First-principles data

r2SCAN meta-GGA gives Ti<sub>2</sub>Pd<sub>2</sub>InBi(2 1 1) in I-42d (outermost layer a half layer of TiIn, subsurface Pd and TiIn, from the bulk band edges) an ionisation energy of 4.37 eV.
HSE06 hybrid DFT predicts that Cu<sub>2</sub>ZnSiTeS<sub>3</sub>(0 1 0) in Cm (outermost layer S, subsurface Cu, from the bulk band edges) has an ionisation energy of 5.89 eV.
HSE06 hybrid DFT predicts that the (101) surface of CdZnTe2 in I-42d (ending in half a plane of Te over Zn, from the bulk band edges) has an ionisation energy of 6.14 eV.
HSE06 hybrid DFT gives SnSb<sub>2</sub>Te<sub>4</sub>(10-14) in R-3m (outermost layer Te, subsurface Sb, from the bulk band edges) an ionisation energy of 4.63 eV.
r2SCAN+rVV10 predicts that the (010) surface of AsTeS2 in P1 (ending in S over AsTe, from the bulk band edges) has an ionisation energy of 5.28 eV.
HSE06 hybrid DFT predicts that LaY<sub>7</sub>O<sub>12</sub>(1 1 1) in I2<sub>1</sub>2<sub>1</sub>2<sub>1</sub> (outermost layer 2 O, subsurface 4 O, 2 O and 4 O, from the bulk band edges) has an ionisation energy of 6.59 eV.
HSE06 hybrid DFT predicts that the (0 0 1) face of alumotantite (aluminium tantalate) (outermost layer 2 O, subsurface AlTa, from the bulk band edges) has an ionisation energy of 8.93 eV.
r2SCAN+rVV10 predicts that Ba<sub>2</sub>SiTe<sub>2</sub>Se<sub>2</sub>(1 0 -1) in P2<sub>1</sub>/m (outermost layer Ba, subsurface Te, from the bulk band edges) has an ionisation energy of 4.25 eV.
HSE06 hybrid DFT predicts that Ruddlesden–Popper Sr<sub>2</sub>FeO<sub>3</sub>F(1 0 0) (outermost layer Sr<sub>2</sub>FeO<sub>3</sub>F, subsurface Sr<sub>2</sub>FeO<sub>3</sub>F, from the bulk band edges) has an ionisation energy of 4.63 eV.
r2SCAN+U predicts that orthorhombic perovskite terbium orthoferrite(1 0 0) (outermost layer 2 O, subsurface Tb, from the bulk band edges) (remark: 4f levels left out) has an ionisation energy of 6.23 eV.
r2SCAN meta-GGA predicts that the (100) surface of Rb2U2O7 in P21/c (ending in Rb over O, from the bulk band edges) has an ionisation energy of 3.18 eV.
r2SCAN meta-GGA gives LiGaSi<sub>2</sub>O<sub>6</sub> clinopyroxene(1 0 0) in C2/c (outermost layer O, subsurface O and Si, from the bulk band edges) an ionisation energy of 9.26 eV.
r2SCAN+U gives the (1 1 0) face of Na<sub>2</sub>UO<sub>2</sub>(BO<sub>3</sub>) in Cmcm (outermost layer O, subsurface O, from the bulk band edges) an ionisation energy of 4.90 eV.
r2SCAN+rVV10 gives germanium monotelluride(1 0 0) in Pnma (outermost layer Ge, subsurface Te, from the bulk band edges) an ionisation energy of 4.41 eV.
HSE06 hybrid DFT predicts that antiperovskite Ca<sub>3</sub>SnO(1 0 0) (outermost layer a half layer of Ca<sub>2</sub>O, subsurface CaSn, from the bulk band edges) (remark: The ionisation energy lies outside the usual range, so it may be wrong) has an ionisation energy of 1.62 eV.
r2SCAN meta-GGA gives the (101) surface of CuCdF4 in I4/mcm (ending in F over Cu, from the bulk band edges) an ionisation energy of 7.59 eV.
HSE06 hybrid DFT predicts that MgHg<sub>2</sub>S<sub>3</sub>(1 1 0) in Cmc2<sub>1</sub> (outermost layer MgHgS<sub>2</sub>, subsurface MgHgS<sub>2</sub>, from the bulk band edges) has an ionisation energy of 6.42 eV.
r2SCAN meta-GGA gives Ge<sub>5</sub>Si<sub>11</sub>(0 0 1) in Cm (outermost layer Si, subsurface Si, Ge, Si, Si, Si, Si, Si and Si, from the bulk band edges) an ionisation energy of 4.83 eV.
HSE06 hybrid DFT gives Cu<sub>2</sub>CdSiSeS<sub>3</sub>(0 1 0) in Cm (outermost layer Cu, subsurface S, from the bulk band edges) an ionisation energy of 6.28 eV.
HSE06 hybrid DFT gives Li<sub>4</sub>P<sub>2</sub>O<sub>8</sub>·4H<sub>2</sub>O(0 0 1) in P2<sub>1</sub>/c (outermost layer H (out of OH), subsurface O (out of OH), O, H, H, H, O, PO, LiO, O, 2 Li, O, LiO, PO, O, H, H, H, O, OH, OH and O, from the bulk band edges) an ionisation energy of 7.54 eV.
HSE06 hybrid DFT gives KNa<sub>2</sub>P<sub>3</sub>O<sub>9</sub>(0 1 0) in P-1 (outermost layer a half layer of O, subsurface K, a half layer of O and P, from the bulk band edges) an ionisation energy of 8.36 eV.
HSE06 hybrid DFT gives Cd<sub>2</sub>Zn<sub>2</sub>Te<sub>3</sub>Se(1 1 -1) in C2 (outermost layer CdTe, subsurface ZnTe, from the bulk band edges) an ionisation energy of 5.79 eV.
HSE06 hybrid DFT gives the (010) surface of Bi2W2O9 in Pbcn (ending in 2 O over 4 O, from the bulk band edges) an ionisation energy of 8.06 eV.
r2SCAN meta-GGA predicts that the (001) surface of Sr2MgMoO6 in I4/m (ending in Sr2O2 over MgMoO4, from the bulk band edges) has an ionisation energy of 4.74 eV.